First-principles data

DFT (r2SCAN) gives P_In near the Al2O3/In-terminated InP(001) interface (0.9 Å deep in InP, measured from interface 1 (upper cation-terminated (001) face of InP against Al2O3), 2 O + 2 P neighbours) (remark: one site in one model; one charge is only metastable; includes a wider rearrangement of the stack; not converged with the cell's size; the same calculation in HSE06 missed its lab check) a defect transition level (0/-1) above EV of InP of 1.42 eV and a defect transition level (-1/-2) above EV of InP of 1.61 eV.
HSE06 on r²SCAN geometries predicts that an O atom (neighbours Ga at 1.85 Å (which has 4 O), In at 2.13 Å (6 O), In at 2.21 Å (4 O); 4.09 Å from the defect) at interstitial H (charge 0; as a hydroxyl; nearest metals Ga at 2.4 Å, Zn at 2.6 Å, In at 2.7 Å, Ga at 3.2 Å and Zn at 3.2 Å) in low-density a-InGaZnO4 model with ρ = 4.75 g·cm⁻³ (remark: not checked against measurements; a learned potential made the glass; it may ionize in a larger cell) has an oxygen-17 isotropic hyperfine coupling (HFC) of -61.0 MHz, a smallest-magnitude principal component of the oxygen-17 hyperfine interaction of -53.6 MHz, an intermediate-magnitude principal value of the ¹⁷O hyperfine tensor of -53.8 MHz and a ¹⁷O hyperfine principal value (largest in magnitude) of -75.6 MHz.
HISS gives an N dangling bond (backed by two Si and one Ga) with added H near the interface of Si3N4 on the polar faces of Al0.25Ga0.75N (1.4 Å into the amorphous Si3N4 from interface 1, the metal face, (0001), of Al0.25Ga0.75N against Si3N4) (remark: one site in one model; a metastable level in HSE06; the glass itself may hold the carrier; a lower structure may be missing; involves a charge at which the stack's own anions bond to each other; the defect moves or rebonds away from this site; the carrier is trapped on other atoms nearby; the same calculation in HSE06 missed its lab check) a defect transition level (+2/+1) above EV of Al0.25Ga0.75N of 0.84 eV.
DFT (r2SCAN) gives O at a vacancy of Cu near Cu on Al's site in Cu3Al in Pmmn (in the setting with a < b) (remark: not checked against measurements) a formation energy relative to that of interstitial O next to a vacancy of Al of -0.67 eV.
hybrid DFT (HSE06) predicts that the Hf–H complex (Hf_Al–H_i) in theta-alumina (charge -1, spin 1/2, on the Al site with 6 O at a mean 1.93 Å, about Cs symmetry, nucleus: Hf with 1 H at 1.96 Å and 6 O at 2.03 to 2.30 Å, part of the defect and with the most spin) (remark: hardly checked against measurements for such a metal; the orbital term is left out, and may be large; the isotropic part lacks core polarization) has an A_iso(¹⁷⁷Hf) of 94.1 MHz and a ¹⁷⁷Hf dipolar HFC A_dip (A∥ = A_iso + 2A_dip) of -12.5 MHz.
r²SCAN+rVV10 gives the ligand transfer F* + SiHCl(CH3)2 → H* + SiFCl(CH3)2, which hands H to a top Li atom (originally bonded to 5 F) on (100) surface of LiF (1.18 nm² slab cell) (remark: this method missed its lab check on barriers; a lower path may exist; a surface atom is also pulled from its site; the product has a lower form; the saddle may be that of another motion) an Ea,overall (largest rise from any state to a later one, incl. desorption) of 3.54 eV.
DD-r²SCAN predicts that F on O's site next to Hf on La's site in hexagonal La2O3 in P-3m1 (in its lowest form at each charge) (remark: the supercell may bias an open shell's anisotropy; not checked against measurements) has a P_min (q = -1, EF at VBM), lowest principal value of the elastic dipole tensor Pij (P > 0 for expansion) of -2.7 eV, an intermediate principal component of the defect elastic dipole in charge state -1, Fermi energy at the valence-band maximum, positive for a defect that expands the host of 1.9 eV and a largest elastic dipole eigenvalue at charge -1, Fermi energy at the valence-band maximum (positive if the lattice expands) of 6.8 eV.
harmonic transition-state theory on r²SCAN+rVV10//rev-vdW-DF2 gives the loss of one N(CH3)2 ligand from adsorbed AlH(N(CH3)2)2, giving AlH(N(CH3)2)* and N(CH3)2*, on Al/Ru-terminated RuAl(110) (remark: the same calculation in rev-vdW-DF2 missed its lab check on barriers; the slab's lower magnetic state isn't used) a log10 of the forward rate constant in s⁻¹ at 200 °C of 7.2, a log10 of the forward rate constant in s⁻¹ at 300 °C of 8.4, a log10 of the forward rate constant in s⁻¹ at 400 °C of 9.3, a log10 of the reverse rate coefficient in s⁻¹ per surface site at 300 °C, for unit coverages of the reacting species of 10.2 and a common logarithm of the reaction probability per molecule striking the surface from the gas at 300 °C of 0.0.
HSE06 ΔSCF on r²SCAN+rVV10 geometries predicts that a C atom (in a molecule with no bond to the surface; bonded to 3 H and C; one of 8 alike) of intact adsorbed Hf(NEt2)4 on (0001)-oriented β-Si3N4 with surface concentrations of 6.0 × 10¹⁴ NH2/cm² and 6.0 × 10¹⁴ NH/cm² (coverage = 0.67/nm2) (remark: not checked against measurements) has a core-level C 1s binding-energy shift (relative to C bonded to 3 H and C in gaseous Hf(NEt2)4) of -0.82 eV.
DFT (r2SCAN) predicts that a Ga atom (bonded to 4 O; 3.77 Å from the defect) at interstitial H (charge -1; as H on metal; nearest metals Zn at 1.6 Å, Zn at 1.8 Å, Zn at 3.0 Å, Zn at 3.6 Å and Ga at 3.7 Å) in amorphous mixed oxide of indium, gallium and zinc in the atomic proportions 3:1:2 (remark: such values missed their lab check; a learned potential made the glass; usually not the lowest form at this charge; includes a lasting rearrangement of the glass) has a ⁷¹Ga quadrupolar coupling constant C_Q of 12.0 MHz and an EFG asymmetry parameter η of 0.32.
harmonic transition-state theory on rev-vdW-DF2 predicts that the surface reaction Co(CH3N(CH3)CH2CHN(CH3)CH3)Cl2(ads) → CoCl2(ads) + CH3N(CH3)CH2CHN(CH3)CH3(ads) on CoSi2(110), Co/Si-terminated (remark: this method missed its lab check on barriers; the barrier may be too low, as DFT didn't follow the whole path) has a log10 of the forward rate constant in s⁻¹ at 200 °C of 8.9, a log10 of the forward rate constant in s⁻¹ at 300 °C of 9.7, a log10 of the forward rate constant in s⁻¹ at 400 °C of 10.3 and a log10 of the reverse rate coefficient in s⁻¹ per surface site at 300 °C, for unit coverages of the reacting species of 2.5.
DFT (PBEsol) predicts that the band of the bend of SiH bonded to Ge and two Si (2 modes per cell) beside the reacting site before the step GeH4(g) → GeH3* + H* (at two bonded surface atoms (bare Ge and bare Ge)) on Si(110) with adsorbed H covering the rest of the surface (1.3 nm² per periodic cell) (remark: not checked against measurements; rough, from few k-points) has an integrated IR absorption intensity per cell, summed over both in-plane polarisations of 510 km/mol.